DFT results

HSE06 run on CuGeRh2 (space group No. 225) finished: volume = 13 Å³/atom
r2SCAN run on CHf3In (space group No. 63) finished: volume = 18 Å³/atom